{"formula": "GaAl2PAs2", "sg": "P3m1", "case": "-0.75% uniaxial strain along [0001]", "xc": "GFN1-xTB (tight binding)", "volume [Å³/atom]": 22.0}